First-principles data

## YRu<sub>2</sub>Ga<sub>2</sub>B (space group P4/mmm, No. 123), substitutional Pt impurity at the Ru site, 1/8 substitution
DFT (PBEsol) results
density of states within about 0.4 eV of the Fermi energy: 0.365 states/eV per atom

## Ti<sub>4</sub>AuZnC<sub>2</sub>(11-20) surface (space group P-6m2, No. 187), 6.1 Å thick film
r2SCAN+SOC results
vacuum work function: 3.31 eV

## Cs3RbGe2Cl6Br2 (space group Amm2)
hybrid DFT (HSE06) results
average nearest-neighbor distance around Rb (CN = 9): 3.596 angstrom

## ZnSiO<sub>3</sub>(010) surface (space group Pnc2, No. 30), 10.8 Å thick film
SevenNet-l3i5+D3(BJ) (machine-learned potential) results
specific surface energy: 1.08 J/m^2

## MgAg2GeSe4 (space group I-4), (100) surface, 14.8 Å film
DFT (LDA) results
remark: doubtful: it includes the strain energy of another functional's geometry
specific surface energy: 0.66 J/m^2

## YLuS<sub>3</sub>(110) surface (space group Cmcm, No. 63), 3.6 Å thick film
mBEEF results
calculated E<sub>g</sub>: 1.29 eV

## AgRhGeS<sub>4</sub> (space group Imma, No. 74), neutral Ge vacancy, simulation box of 28 atoms
DFT (PBEsol) results
remark: doubtful: the moment doesn't fit the electron count, so bands are partly filled on this k-mesh
total spin magnetic moment of the cell: 0.521 μ_B
largest atomic spin magnetic moment: 0.079 μ_B

## Pd<sub>3</sub>InSn<sub>2</sub> (space group Cmcm, No. 63)
HISS results
calculated E<sub>g</sub>: 0.00 eV

## Y<sub>4</sub>IrIn (space group F-43m, No. 216), substitutional Co impurity at the Ir site, 1/4 substitution
hybrid DFT (HSE06) results
substitution energy: 2.61 eV

## V<sub>3</sub>Ga<sub>2</sub>N (space group P4<sub>1</sub>32, No. 213)
DFT (LDA) results
density of states within about 0.4 eV of the Fermi energy: 0.654 states/eV per atom

## Cs<sub>2</sub>MnSe<sub>2</sub> (space group Ibam, No. 72), neutral Se self-interstitial, supercell size: 30 atoms, reference: pure elements
SevenNet-l3i5 (machine-learned potential) results
remark: not the ground state
defect formation enthalpy ΔH<sub>f</sub>: 0.38 eV

## PbCd3Se2Te2 (space group Pm)
MS-PBEl results
calculated max. energy gap near E<sub>F</sub>: 1.152 eV
calculated energy gap between occupied and unoccupied states: 1.152 eV

## Zn<sub>3</sub>Mo<sub>2</sub>O<sub>9</sub> (space group P2<sub>1</sub>/m, No. 11), substitutional Ga impurity at the Zn site (site 3 of 3), 1/6 substitution
DFT (PBEsol) results
total spin magnetic moment of the cell: 1 μ_B
largest atomic spin magnetic moment: 0.241 μ_B

## HfTe(11-20) surface (space group P-6m2, No. 187), 7.4 Å thick film
TM results
remark: doubtful: it includes the strain energy of another functional's geometry
specific surface energy: 1.30 J/m^2

## Sn2Ge3C (space group P3m1), (11-20) surface, 3.9 Å film
optB88-vdW results
calculated E<sub>g</sub>: 0.39 eV

## Pt<sub>2</sub>PdNi<sub>6</sub>(100) surface (space group P4<sub>2</sub>/mnm, No. 136), 3.8 Å thick film
DFT (PBEsol) results
specific surface energy: 2.56 J/m^2

## PtBiS(001) surface (space group P2<sub>1</sub>3, No. 198), 6.3 Å thick film
DFT (PBEsol) results
IP: 4.55 eV

## MoN (space group P31c, No. 159)
hybrid DFT (HSE06) results
remark: doubtful: the cells may differ in a second way, such as a distortion that only some of them made, so their differences needn't come from the stated change
density of states within about 0.4 eV of the Fermi energy: 0.221 states/eV per atom

## MgCu<sub>4</sub>Sn (space group F-43m, No. 216), substitutional Zn impurity at the Sn site, 1/4 substitution
DFT (PBEsol) results
substitution energy: 0.64 eV

## CdInSbS (space group R3m, No. 160)
DFT (PBEsol) results
calculated energy gap between occupied and unoccupied states: 0.000 eV

## Hf<sub>3</sub>TiS<sub>3</sub>Se<sub>5</sub> (space group Pm, No. 6)
vdW-DF-cx results
calculated smallest valence-to-conduction band gap at the same k-point: 0.325 eV

## NbPtPd<sub>4</sub> (space group Cmmm, No. 65)
DFT (PBEsol) results
B<sub>0</sub>: 223 GPa

## Hg<sub>2</sub>Zn<sub>2</sub>S<sub>3</sub>Te(11-20) surface (space group P3m1, No. 156), 4.0 Å thick film
HISS results
electron affinity (EA): 3.27 eV

## ScTi<sub>2</sub>Co<sub>3</sub> (space group P4/mmm, No. 123), substitutional Au impurity at the Co site (13-fold site), 1/12 substitution
DFT (PBEsol) results
density of states within about 0.4 eV of the Fermi energy: 0.934 states/eV per atom
near-E<sub>F</sub> spin polarization: -0.09 %
total spin magnetic moment of the cell: 0.208 μ_B
largest atomic spin magnetic moment: 0.310 μ_B

## W<sub>2</sub>SeTe<sub>3</sub> (space group Pmc2<sub>1</sub>, No. 26), two-dimensional structure, number of layers: 3
r2SCAN+rVV10 results
average nearest-neighbor distance: 2.628 angstrom
distance between the outermost atomic planes: 17.78 angstrom
average interlayer spacing: 7.049 angstrom

## K<sub>5</sub>H<sub>4</sub>F(100) surface (space group Immm, No. 71), 7.8 Å thick film
HISS results
calculated smallest valence-to-conduction band gap at the same k-point: 4.055 eV

## MgHgSi<sub>2</sub>As<sub>4</sub> (space group I-4, No. 82), substitutional Ga impurity at the Si site (site 2 of 2), 1/16 substitution
hybrid DFT (HSE06) results
substitution energy: 0.48 eV

## Ag2ZnSnS3Te (space group P1), I substituting for Te, 1 in 5
WC results
remark: doubtful
total spin magnetic moment of the cell: 0.245 μ_B
largest atomic spin magnetic moment: 0.062 μ_B

## ScAgP2Se6 (space group P-31c), sheet, 1 layer
r2SCAN+D3(BJ) results
IP: 5.92 eV

## Sc<sub>4</sub>GaC<sub>2</sub>Bi (space group P-6m2, No. 187)
hybrid DFT (HSE06) results
calculated E<sub>g</sub>: 0.00 eV

## LaY<sub>5</sub>Bi<sub>6</sub> (space group C2/m, No. 12)
HSEsol results
density of states within about 0.4 eV of the Fermi energy: 0.103 states/eV per atom

## Ga<sub>4</sub>N<sub>3</sub>P (space group I-42m, No. 121), neutral P vacancy, supercell size: 32 atoms, reference: pure elements
DFT (r2SCAN) results
defect formation enthalpy ΔH<sub>f</sub>: 3.11 eV